PbZr$_{2}$La (space group Cmcm) by r2SCAN meta-GGA → heat of formation -0.44 eV atom⁻¹
CuCo$_{3}$ (space group P6$_{3}$/mmc) by TPSS → heat of formation 0.09 eV atom⁻¹
W$_{3}$MoS$_{7}$Te (space group P3m1) by r²SCAN+D3(BJ) → heat of formation -0.85 eV atom⁻¹
KIF (space group I4/mmm) by PET-MAD-S 1.6 (machine-learned potential) → heat of formation -2.01 eV atom⁻¹
NiCaBr$_{6}$ (space group R-3) by r2SCAN meta-GGA → heat of formation -1.07 eV atom⁻¹
SrNi2SiGe (space group I4mm) by TM → heat of formation -0.55 eV atom⁻¹
Be$_{2}$GeSiAs$_{4}$ (space group I-4) by r2SCAN meta-GGA → heat of formation -0.27 eV atom⁻¹
AlPd$_{3}$ (space group Fm-3m) by BLYP (remark: doubtful: it includes the strain energy of another functional's geometry) → heat of formation -0.55 eV atom⁻¹